With r2SCAN, we obtain for the 121Sb Mössbauer spectrum of Sc6Ge2SbS3 [C2/m] an isomer shift against InSb (Sb) of 1.34 mm/s, a quadrupole coupling (Sb) of -0.86 mm/s, a field gradient Vzz (Sb) of 1.96 ×10²¹ V/m² and a field gradient's asymmetry (Sb) of 0.69.

With r2SCAN, we obtain for VFe$_4$Rh [Cmmm] a log moment slope with log volume of 0.81 and a hydrostatic bulk modulus of 171 GPa.

With r2SCAN, we obtain for K4ScPu3O12 [Im-3m] a nearest neighbours (Pu–O) of 2.03 Å, a nearest neighbours (Sc–O) of 2.17 Å and a nearest neighbours (K–O) of 2.97 Å.

With r²SCAN+rVV10, we obtain for Ta2NiSe4S2 [C2/m] a reflectance (450 nm) of 35 %, a reflectance (550 nm) of 34 %, a reflectance (633 nm) of 35 % and a reflectance (650 nm) of 34 %.

With r2SCAN, we obtain for TiFeGe$_2$ [Pbam] a volume of 14.4 Å³ per atom.

With r2SCAN, we obtain for Sc$_4$C$_2$S [Cmcm] an electrons per atom (filled shells, Sc 3d) of 1.8, a band centre from the Fermi level (filled shells, Sc 3d) of -2.63 eV, an electrons per atom (filled shells, C 2p) of 3.5, a band centre from the Fermi level (filled shells, C 2p) of -2.38 eV, an electrons per atom (filled shells, S 3p) of 4.8 and a band centre from the Fermi level (filled shells, S 3p) of -5.35 eV.

Calculations on La$_2$RhPd$_3$Al$_4$ [P$\bar{4}$m2] with r2SCAN yield an electrons per atom (filled shells, La 5d) of 2.1, a band centre from the Fermi level (filled shells, La 5d) of -2.41 eV, an electrons per atom (filled shells, La 4f) of 0.2, a band centre from the Fermi level (filled shells, La 4f) of -1.96 eV, an electrons per atom (filled shells, Rh 4d) of 8.5 and a band centre from the Fermi level (filled shells, Rh 4d) of -2.70 eV.

With r2SCAN, we obtain for ScRh$_3$ [Pm$\bar{3}$m] a bulk modulus of 205 GPa.